Se2S [C2], S vacancy
functional: r2SCAN+rVV10 with HSE06 band edges
remark: From another starting structure this defect rearranged the whole cell, so a lower form exists, its energies are upper limits, and its levels may be wrong
unpaired-spin count for q = +1: 1
unpaired-spin count for q = 0: 0.00
unpaired-spin count for q = -1: 1
unpaired-spin count for q = -2: 0.00

Zr3TaC4 [Pm-3m], (100) surface, ending in Zr2C2 over ZrTaC2
functional: r²SCAN
vacuum work function: 3.4 eV

Cd5OS4 [I-4m2, No. 119], Cd vacancy defect (Vac_Cd), 4e (0, 0, 0.22)
functional: r2SCAN with HSE06 band edges
remark: further charges may be stable
unpaired-spin count for q = +4: 0.00
unpaired-spin count for q = +3: 1
unpaired-spin count for q = +2: 0.00
unpaired-spin count for q = -2: 0.00

Ni3Si (110) [Pm-3m, No. 221], terminated by a half-occupied layer of Ni, with NiSi beneath
functional: r²SCAN
surface energy σ: 2.6 J/m²

PdHfF6 [R-3], (01-12) surface, ending in F over 2 F, from the bulk band edges
functional: HSE06
conduction band minimum below the vacuum level: 5.2 eV

Ag2CdSnSeS3 [Cm], (111) surface, ending in Ag over S, from the bulk band edges
functional: HSE06
conduction band minimum below the vacuum level: 5.1 eV

B2FeW2 (100) [P4/mbm, No. 127], Fe-terminated, with B beneath and, on the other side, B-terminated, with W beneath
functional: r²SCAN
averaged surface energy E_surf: 3.31 J/m²
mean tensile surface stress averaged over in-plane directions: 3.2 N/m

HP3-S2Si (101), terminated by a half-occupied layer of S, with S and Si beneath, from the bulk band edges
functional: r²SCAN
valence band maximum below the vacuum level: 8.0 eV